At the PBEsol+U level, spinel Mg2VO4 shows a density of states within about 0.4 eV of the Fermi level of 0.350 states/eV per atom, a spin polarisation near the Fermi level of 100 % and a largest spin moment on one atom of 1.113 μB. At the LDA level, neutral oxygen in an interstitial position in triclinic Ag2Sn3GeTe6 (space group P-1, #2) (supercell of 36 atoms) shows a density of states within about 0.4 eV of the Fermi level of 0.357 states/eV per atom. According to LDA, Cu substituting for Au in Ti4AuC2As (space group P-6m2) (1 in 4) has a density of states within about 0.4 eV of the Fermi level of 0.679 states/eV per atom. At the LAK level, tetragonal Rh4Ni2In2BC (space group I4/mmm, #139) shows a density of states within about 0.4 eV of the Fermi level of 0.402 states/eV per atom. At the PBEsol level, a lead-on-molybdenum substitution in tetragonal molybdenum digermanide (6.25% Pb-doped) shows a density of states within about 0.4 eV of the Fermi level of 0.310 states/eV per atom. According to PBEsol, a manganese-on-platinum substitution in L10 CoPt (1 of 16 replaced) has a density of states within about 0.4 eV of the Fermi level of 1.226 states/eV per atom, a spin polarisation near the Fermi level of -47.07 %, a net spin moment of the cell of 38.13 μB and a largest spin moment on one atom of 3.184 μB. At the r²SCAN+SOC level, a tungsten-on-tantalum substitution in tetragonal Ta2Pd3 (space group I4/mmm, #139) (1 of 10 replaced) shows a density of states within about 0.4 eV of the Fermi level of 0.654 states/eV per atom. According to HSE06, a gallium-on-tin substitution (7-fold site) in cubic Co3Sn7 (space group Im-3m, #229) (1 of 28 replaced) has a density of states within about 0.4 eV of the Fermi level of 0.277 states/eV per atom. At the rSCAN level, monoclinic WHfTe4 (space group Cm, #8) shows a density of states within about 0.4 eV of the Fermi level of 0.613 states/eV per atom. According to SOGGA, HfTaNi6 (space group P-6m2) has a density of states within about 0.4 eV of the Fermi level of 0.452 states/eV per atom. According to vdW-DF2, a neutral Pt vacancy in V6PtNi (space group Pm-3) (32-atom cell) has a density of states within about 0.4 eV of the Fermi level of 1.329 states/eV per atom. At the HSE06 level, a neutral platinum vacancy (site 2 of 2) in monoclinic Pt2Cu3Al4 (space group P2/m, #10) (supercell of 36 atoms) shows a density of states within about 0.4 eV of the Fermi level of 0.291 states/eV per atom. According to r²SCAN+SOC, trigonal ZrSn3S5Te3 (space group P3m1, #156) has a density of states within about 0.4 eV of the Fermi level of 0.210 states/eV per atom. At the HSE06 level, YbCo2Si2 (space group Fmmm) shows a density of states within about 0.4 eV of the Fermi level of 0.354 states/eV per atom. At the r²SCAN+SOC level, a strontium-on-yttrium substitution (next to 7 Pd) in orthorhombic Y4Pd3Cu (space group Pmm2, #25) (1 of 16 replaced) shows a density of states within about 0.4 eV of the Fermi level of 0.642 states/eV per atom. At the MS-PBEl level, monoclinic ZnCdW2Se8 (space group P2, #3) shows a density of states within about 0.4 eV of the Fermi level of 0.388 states/eV per atom. At the r2SCAN level, neutral niobium on the rhodium site in cubic NbRhCu4 (space group F-43m, #216) (supercell of 24 atoms) shows a density of states within about 0.4 eV of the Fermi level of 0.654 states/eV per atom. According to PBEsol, Hf substituting for Ti in TiPtGa (space group P63/mmc) (1 in 12) has a density of states within about 0.4 eV of the Fermi level of 0.635 states/eV per atom. At the HSE12s level, orthorhombic Si2CGe (space group Pmc2_1, #26) shows a density of states within about 0.4 eV of the Fermi level of 0.044 states/eV per atom. According to HSE06, TiTaAl4 (space group Cmcm) has a density of states within about 0.4 eV of the Fermi level of 0.330 states/eV per atom. At the HSE03 level, a nitrogen-on-carbon substitution in Ti2AlC MAX phase (space group P6_3/mmc, #194) (1 of 8 replaced) shows a density of states within about 0.4 eV of the Fermi level of 0.300 states/eV per atom. According to r2SCAN, Au substituting for Ni in Mg4NiCu2 (space group R-3m) (1 in 4) has a density of states within about 0.4 eV of the Fermi level of 0.344 states/eV per atom. According to r2SCAN, a rhodium-on-cobalt substitution (next to 9 Co and 3 Fe) in rhombohedral Fe2Co3Ni2 (space group R3m, #160) (8.33% Rh-doped) has a density of states within about 0.4 eV of the Fermi level of 0.884 states/eV per atom, a spin polarisation near the Fermi level of -69.00 %, a net spin moment of the cell of 49.37 μB and a largest spin moment on one atom of 2.917 μB. At the r²SCAN-L level, monoclinic Mg2Au3Ag4 (space group C2/m, #12) shows a density of states within about 0.4 eV of the Fermi level of 0.255 states/eV per atom. According to HSE06, triclinic Zr3TiN4 (space group P-1, #2) has a density of states within about 0.4 eV of the Fermi level of 0.323 states/eV per atom. At the HSE06 level, eta-Ta2N3 (space group Pnma, #62) shows a density of states within about 0.4 eV of the Fermi level of 0.193 states/eV per atom. At the PBEsol level, an arsenic-on-lead substitution in tetragonal Yb2Au2Pb (space group P4/mbm, #127) (1 of 6 replaced) (remark: doubtful: the average over energy may be far from the value at the Fermi level itself, and can even change the other way) shows a density of states within about 0.4 eV of the Fermi level of 4.883 states/eV per atom. At the HISS level, a neutral La-on-Pt antisite in SrLaPt2P2 (space group P63/mmc) (48-atom cell) shows a density of states within about 0.4 eV of the Fermi level of 0.221 states/eV per atom. At the r2SCAN level, monoclinic VCrRh10 (space group Cm, #8) shows a density of states within about 0.4 eV of the Fermi level of 1.110 states/eV per atom and an energy of mixing from CrRh5 and VRh5 in the P-62m structure of -2.407 meV/atom. According to v2-sregTM, a neutral C interstitial in ZrPd2 (space group I4/mmm) (27-atom cell) has a density of states within about 0.4 eV of the Fermi level of 0.504 states/eV per atom. At the HSE06 level, a titanium-on-scandium substitution in hexagonal ScZn2 (space group P-62m, #189) (1 of 9 replaced) shows a density of states within about 0.4 eV of the Fermi level of 0.377 states/eV per atom. At the PBEsol level, a phosphorus-on-nitrogen substitution in tetragonal LaNiN (space group P4_2/mmc, #131) (1 of 8 replaced) shows a density of states within about 0.4 eV of the Fermi level of 0.574 states/eV per atom.